Computed values

Compound & Symmetry & Case & Method & Remark & Result \\
\hline
PdPtGe & P63mc & (10-10) facet, 10.6 Å thin film & r2SCAN & - & electronic density of states near the Fermi level (within about 0.2 eV) 0.457 states/eV per atom \\
PtCu6 & I4/mmm & - & HISS & - & electronic density of states near the Fermi level (within about 0.2 eV) 0.221 states/eV per atom \\
AuAl & Pnma & (010) surface, 7.0 Å film & HSE06 & doubtful & electronic density of states near the Fermi level (within about 0.2 eV) 0.258 states/eV per atom \\
BaCuBi & P-6m2 & (11-20) surface, 6.9 Å film & PBEsol & - & electronic density of states near the Fermi level (within about 0.2 eV) 0.195 states/eV per atom \\
Sc2HfPd3Ge3 & Amm2 & (1 1 0) facet, 7.3 Å thin film & r2SCAN+SOC & - & electronic density of states near the Fermi level (within about 0.2 eV) 0.560 states/eV per atom \\
SrMg4 & I4/m & (001) surface, 10.6 Å film & HSE06 & - & electronic density of states near the Fermi level (within about 0.2 eV) 0.572 states/eV per atom \\
TaMo6 & R-3 & (11-20) facet, 5.9 Å thin film & PBEsol & - & electronic density of states near the Fermi level (within about 0.2 eV) 1.196 states/eV per atom \\
Pt2Pd3Zn2 & C2/m & (1 0 0) facet, 8.7 Å thin film & mBEEF & - & electronic density of states near the Fermi level (within about 0.2 eV) 0.808 states/eV per atom \\
VWMoRu & F-43m & (1 1 0) facet, 6.5 Å thin film & r2SCAN & - & electronic density of states near the Fermi level (within about 0.2 eV) 0.964 states/eV per atom \\
FeAlGe & P4/nmm & - & r2SCAN & - & electronic density of states near the Fermi level (within about 0.2 eV) 0.525 states/eV per atom \\
NbMnFeAl & F-43m & (1 1 0) facet, 6.2 Å thin film & TASK & - & electronic density of states near the Fermi level (within about 0.2 eV) 0.592 states/eV per atom; degree of spin polarisation around E_F -33.85 %; largest on-site spin moment 3.666 Bohr magnetons \\
Ca6ZnGa & I4/mmm & - & SG4 & - & electronic density of states near the Fermi level (within about 0.2 eV) 0.788 states/eV per atom \\
SrRhGa3 & I4mm & (100) surface, 13.0 Å film & HSEsol & - & electronic density of states near the Fermi level (within about 0.2 eV) 0.437 states/eV per atom \\
BaPd2Sn2 & P4/nmm & (1 0 0) facet, 4.7 Å thin film & HSE06 & - & electronic density of states near the Fermi level (within about 0.2 eV) 0.499 states/eV per atom \\
CuGaAl & P4/nmm & (100) surface, 16.3 Å film & HSE06 & - & electronic density of states near the Fermi level (within about 0.2 eV) 0.288 states/eV per atom \\
Co2PtNi2Al5 & - & (101) slab, ca. 8 Å thick, in the ordered crystal's own setting, outermost Al sites occupied by Si & r2SCAN & - & electronic density of states near the Fermi level (within about 0.2 eV) 0.428 states/eV per atom; degree of spin polarisation around E_F 20.36 %; largest on-site spin moment 1.791 Bohr magnetons \\